Computed values

At the r²SCAN ΔSCF on r²SCAN+rVV10 geometries level, an N atom (bonded to N and O) of intact adsorbed N2O on adsorbate-free β-Si3N4(0001) (adsorbate coverage of 0.67 per nm²) (remark: not checked against measurements; the surface is metastable, as it has a lower form) shows an initial-state part of the N 1s shift (relative to N bonded to N and O in gaseous N2O) of -2.07 eV.
At the r²SCAN ΔSCF on r²SCAN+rVV10 geometries level, an N atom (in C7H11NZr; bonded to 2 C and Zr; accepting an H bond from O) of the adsorbed product of the step O-H* + O-Zr(C5H5)(NMe2)2* → (O)2Zr(C5H5)(NMe2)* + HNMe2 (earlier: ZrCp(NMe2)3 binds at O-H and loses NMe2 as HNMe2) on hydroxylated hexagonal La2O3(0001), with 10.0 OH per nm² (coverage 0.83 per nm²) (remark: not checked against measurements; one of several forms of this termination; the surface is metastable, as it has a lower form; the product may have lower forms) shows an initial-state part of the N 1s shift (relative to N bonded to 2 C and Zr in gaseous ZrCp(NMe2)3, a mean over 3 such atoms) of -1.05 eV.